{"formula": "In2SnTe", "sg": "I-42d", "case": "neutral Sn on the Te site, 32-atom cell, from the pure elements", "xc": "PET-OMat-S (machine-learned potential)", "formation energy E_f [eV]": 1.39}
{"formula": "Ir4Pt5", "sg": "I4/mmm", "case": "neutral missing Pt atom (next to 4 Ir and 8 Pt), 27-atom cell, Ir-rich", "xc": "MS0", "remark": "doubtful: it includes the strain energy of another functional's geometry", "formation energy E_f [eV]": 1.36}
{"formula": "Sc2PdGa3", "sg": "P63/mmc", "case": "neutral Sc vacancy, 36-atom cell, from the pure elements", "xc": "PET-OMAD-S (machine-learned potential)", "formation energy E_f [eV]": 1.93}
{"formula": "Al3N2As", "sg": "P3m1", "case": "neutral N vacancy (site 1 of 4), 48-atom cell, from the pure elements", "xc": "PET-MAD-S 1.6 (machine-learned potential)", "formation energy E_f [eV]": 4.23}
{"formula": "Zr4NbCN4", "sg": "R3m", "case": "neutral N vacancy (site 2 of 4), 30-atom cell, from the pure elements", "xc": "DFT (PBEsol)", "remark": "doubtful: it relaxed to a cell whose proportions differ from the given one's by over 8%", "formation energy E_f [eV]": 3.37}
{"formula": "Pb8S5Se3", "sg": "P-1", "case": "neutral interstitial H atom, 32-atom cell, from the pure elements", "xc": "hybrid DFT (HSE06)", "remark": "doubtful: it includes the strain energy of another functional's geometry", "formation energy E_f [eV]": 1.36}
{"formula": "Cs2F5In", "sg": "P4/mmm", "case": "neutral missing In atom, 32-atom cell, from the pure elements", "xc": "DFT-LDA", "remark": "doubtful: it includes the strain energy of another functional's geometry", "formation energy E_f [eV]": 14.05}
{"formula": "NbPt3", "sg": "I4/mmm", "case": "neutral Nb vacancy, 36-atom cell, Pt-rich", "xc": "DFT (PBEsol)", "formation energy E_f [eV]": 0.90}
{"formula": "TaSnPtS6", "case": "neutral S vacancy (next to 1 Ta) in a sheet, 27-atom cell, from the pure elements", "xc": "PET-MAD-S 1.6 (machine-learned potential)", "formation energy E_f [eV]": 1.96}
{"formula": "Ga8S4SeTe3", "sg": "P1", "case": "neutral interstitial Te, 32-atom cell, from the pure elements", "xc": "DFT-LDA", "remark": "doubtful: it includes the strain energy of another functional's geometry", "formation energy E_f [eV]": 1.41}
{"formula": "CaSO4", "sg": "I41/a", "case": "neutral S vacancy, 24-atom cell, from the pure elements", "xc": "hybrid DFT (HSE06)", "remark": "doubtful: it includes the strain energy of another functional's geometry", "formation energy E_f [eV]": 9.58}
{"formula": "Ru2SnZr", "sg": "P4/mmm", "case": "neutral Sn on the Zr site, 32-atom cell, from the pure elements", "xc": "hybrid DFT (HSE06)", "remark": "doubtful: it includes the strain energy of another functional's geometry", "formation energy E_f [eV]": 1.88}
{"formula": "HfInMn4", "sg": "F-43m", "case": "neutral missing In atom, 24-atom cell, from the pure elements", "xc": "PET-OMat-S (machine-learned potential)", "formation energy E_f [eV]": 2.84}
{"formula": "Ge3La2MgNi4", "sg": "P-4m2", "case": "neutral Ni on the La site, 30-atom cell, from the pure elements", "xc": "AM05", "remark": "doubtful: it includes the strain energy of another functional's geometry", "formation energy E_f [eV]": 4.06}
{"formula": "As2CdHg4I4", "sg": "P2_1", "case": "neutral missing As atom (site 1 of 2), 44-atom cell, from the pure elements", "xc": "optB88-vdW", "remark": "doubtful: it includes the strain energy of another functional's geometry", "formation energy E_f [eV]": 0.69}
{"formula": "CdS3SeZn3", "sg": "P3m1", "case": "neutral Zn on the Cd site (next to 4 S), 48-atom cell, from the pure elements", "xc": "DFT (PBEsol)", "formation energy E_f [eV]": -0.50}
{"formula": "Mg5AgZn2", "sg": "Fmmm", "case": "neutral Mg vacancy (14-fold site), 32-atom cell, from the pure elements", "xc": "TM", "remark": "doubtful: it includes the strain energy of another functional's geometry", "formation energy E_f [eV]": 1.50}
{"formula": "AuGaSe2", "sg": "P42/m", "case": "neutral Se vacancy, 32-atom cell, from the pure elements", "xc": "MACE-MPA-0 (machine-learned potential)", "formation energy E_f [eV]": 1.66}
{"formula": "Al3GaMg2O8", "sg": "R3m", "case": "neutral Al on the Mg site (4-fold site), 56-atom cell, from the pure elements", "xc": "DFT (r2SCAN)", "formation energy E_f [eV]": 1.15}
{"formula": "Ni6BSi2", "sg": "P31m", "case": "neutral B-on-Ni antisite (12-fold site), 27-atom cell, from the pure elements", "xc": "DFT (r2SCAN)", "formation energy E_f [eV]": 1.55}
{"formula": "Al2NbO8Ta", "sg": "Cm", "case": "neutral missing O atom (site 2 of 8), 36-atom cell, from the pure elements", "xc": "MACE-MPA-0 (machine-learned potential)", "formation energy E_f [eV]": 5.96}
{"formula": "MgPd4Sc2Sn", "sg": "R-3m", "case": "neutral missing Sn atom, 32-atom cell, from the pure elements", "xc": "GAM", "remark": "doubtful: it includes the strain energy of another functional's geometry", "formation energy E_f [eV]": 3.25}
{"formula": "AlCaCuZn", "sg": "R3m", "case": "neutral missing Cu atom, 32-atom cell, from the pure elements", "xc": "DFT (PBEsol)", "formation energy E_f [eV]": 0.86}
{"formula": "FrPo2Y", "sg": "P6_3/mmc", "case": "neutral missing Po atom, 32-atom cell, from the pure elements", "xc": "DFT (PBEsol)", "formation energy E_f [eV]": 3.33}